Computed values

Crystal; System; Method; Remark; Favored defect charge state with the Fermi level at E_V of β-Ga2O3 [e]; Favored defect charge state with the Fermi level at E_C of β-Ga2O3 [e]
an O vacancy near the interface of amorphous SiO2 on β-Ga2O3(-201); 0.4 Å into the amorphous SiO2 from interface 2, at a site bonded to 2 Ga + 1 Si; r2SCAN; "one site in one model; shallow levels aren't counted"; 2; 0.00